Calculated properties

| crystal | symmetry | system | functional | remark | principal ⁹¹Zr hyperfine value (smallest in size) [MHz] | principal ⁹¹Zr hyperfine value (middle in size) [MHz] | principal ⁹¹Zr hyperfine value (largest in size) [MHz] |
|---|---|---|---|---|---|---|---|
| monoclinic ZrO2 | P21/c | Ca on Zr's site next to Cl on O's site, charge 0, spin 1/2, on the O site with 3 Zr at a mean 2.09 Å, about C1 symmetry, nucleus: Zr with 7 O at 2.05 to 2.25 Å, 4.5 Å from the atom with the most spin | HSE06 | this charge is never the stable one; the isotropic part is numerically unsure by about 3 MHz; the isotropic part lacks core polarization | -4.37 | -4.44 | -9.26 |